DFT results

- alpha-cristobalite SiO2 (P41212): LDA (remark: doubtful: it includes the strain energy of another functional's geometry) energy difference ΔE with respect to the C2221 phase -1.79 meV/atom
- SnO2 (P6222, no. 180): RPBE+D3 energy difference ΔE with respect to the C2221 phase 29.98 meV/atom